DFT results

Ir₄Rh₅ (space group I4/mmm, no. 139) by DFT-PBEsol => density of electronic states g(E) within roughly 0.4 eV on either side of the Fermi level 1.109 states/eV per atom
PoSbBr (space group P3m1, no. 156), freestanding sheet, 1 layer by HISS+SOC (remark: doubtful) => CBM depth below vacuum 5.55 eV
Ag₅Al₇ (space group Pm, no. 6), neutral carbon interstitial defect, 24-atom cell by DFT-HSE06 => density of electronic states g(E) within roughly 0.4 eV on either side of the Fermi level 0.247 states/eV per atom
La₂PtSe (space group R3̄m, no. 166), sulfur-for-selenium substitution, 1 in 7 by SevenNet-l3i5 (machine-learned potential) => substitutional energy -0.20 eV
RhSeI (space group P2₁/m, no. 11), freestanding sheet, 1 layer by SG4 => IP 4.97 eV
ZrTiMo₂C₄ (space group P1̄, no. 2), niobium-for-zirconium substitution, 1 in 4 by optB88-vdW => density of electronic states g(E) within roughly 0.4 eV on either side of the Fermi level 0.334 states/eV per atom
Pt₅PbSi (space group P4/mmm, no. 123) by AM05 => density of electronic states g(E) within roughly 0.4 eV on either side of the Fermi level 0.233 states/eV per atom
In₃Ga₃P₅As (space group Pm, no. 6), tin-for-gallium substitution (site 1 of 3), 1 in 6 by MS-PBEl (remark: doubtful: it includes the strain energy of another functional's geometry) => substitutional energy 1.29 eV
ScHf₂B₆ (space group P3̄1m, no. 162), neutral vacancy on the boron sublattice, 27-atom cell, from the pure elements by PET-OMat-S (machine-learned potential) => formation energy E_f 3.25 eV
Nb₈NiPt₃ (space group I4mm, no. 107) by HISS => calculated energy band gap 0.00 eV
PdIn₂ (space group Fm3̄m, no. 225) by DFT-r2SCAN => density of electronic states g(E) within roughly 0.2 eV on either side of the Fermi level 0.359 states/eV per atom, average vF 12.27 10⁵ m/s
MgYCo₂Cu₂ (space group Imm2, no. 44) by DFT-r2SCAN => net spin moment 0.31 μ_B/atom
InGa₃P₂As₂ (space group Amm2, no. 38) by vdW-DF3-opt1 => calculated widest gap in the density of states around EF 0.323 eV, calculated ε(lowest unoccupied) − ε(highest occupied) 0.323 eV
Ga₄NPAs₂(100) (space group I4̄2m, no. 121), 13.3 Å film by DFT-r2SCAN => CBM depth below vacuum 4.45 eV
Zr₃Ti₂TaN₆(010) (space group C2/m, no. 12), 14.0 Å film by HISS => calculated energy band gap 0.00 eV
NaTaBr₆ (space group C2/m, no. 12) by HISS+SOC => calculated energy band gap 3.25 eV